First-principles data

formula & symmetry & case & functional & remark & result \\
\hline
Al2CS & No. 122 & - & r2SCAN+D3(BJ) & - & cell volume per atom 15.1 Å³/atom \\
InGa3Al2P6 & No. 156 & - & MACE-MPA-0 (machine-learned potential) & - & bulk modulus K 80 GPa \\
Cd5S3Te2 & I-4m2 & - & GGA-PBEsol & - & electron band mass 0.07 m0 \\
V3Re5 & No. 123 & - & HSE06 hybrid DFT & - & min. optical phonon freq. at Γ (imag. as negative) 79.93 cm⁻¹ \\
Cd2Zn2STe3 & P3m1 & - & HLE16 & - & electron band mass 0.20 m0 \\
Te2P2S & No. 166 & - & rVV10 & - & cell volume per atom 24.4 Å³/atom \\
PtClBr3 & No. 9 & - & rVV10 & doubtful & electron band mass 1.84 m0 \\
ordered Mg0.2Cd0.8Te & No. 119 & -1% biaxial strain in the (001) plane & HSE06 hybrid DFT & - & unit-cell edge length a 4.584 Å; c-axis length 33.09 Å; ρ_calc 5.312 g cm⁻³; nearest-neighbor distance averaged over all atoms 2.822 Å; minimum first-shell distance around Te 2.796 Å; distance from Te to its farthest first-shell neighbor 2.838 Å \\
SrOBr & No. 12 & on the lattice of CaOBr & rVV10 & without LO-TO splitting & highest phonon wavenumber at q = 0 (without LO–TO splitting) 828 cm⁻¹ \\
Na2LiTaO4 & Cm & - & GGA-PBEsol & - & static relative permittivity 45.6 \\
EuTi2Ir2 & No. 139 & on the lattice of CaTi2Ir2 & HSE06 hybrid DFT & - & calculated E_gap 0.00 eV \\
Ru2Co2Ni & P2/m & -1% biaxial strain in the (001) plane & CHGNet 0.3.0 (machine-learned potential) & - & min. optical phonon freq. at Γ (imag. as negative) -42.39 cm⁻¹ \\
KSc2FeO6 & No. 148 & - & GGA-PBEsol & - & magnetic moment per atom 0.30 μB/atom \\
V3PtS3Se5 & P3m1 & on the lattice of Sn3PtS3Se5 & rVV10 & - & magnetic moment per atom 0.30 μB/atom \\
InGa2AsSb2 & No. 8 & - & HSE06 hybrid DFT & - & calculated lowest direct bandgap 0.310 eV \\
Ga2Al3P3As2 & No. 160 & +0.5% biaxial strain in the (0001) plane & GGA-PBEsol & - & min. optical phonon freq. at Γ (imag. as negative) 49.44 cm⁻¹ \\